GaAl4N5 in R3m by mTASK → electron effective mass 0.36 m_0
CsRbAlGaS4 in C2, #5 by optB88-vdW → electron effective mass 0.37 m_0
Al6N5As in P31m, #157 by DFT-HSE06 → electron effective mass 0.28 m_0
Ag3AuSe2 in R32, #155 by vdW-DF3-opt2 → electron effective mass 0.37 m_0
ZnSiN2 in R3m by mTASK → electron effective mass 0.26 m_0
Rb2Na2SeTe in P4mm, #99 by MS-PBEl → electron effective mass 0.27 m_0
Cu2B2STeSe2 in C2, #5 by DFT (LDA) → electron effective mass 0.35 m_0
LiNa2SbSeS3 in Cm by DFT-PBEsol → electron effective mass 0.76 m_0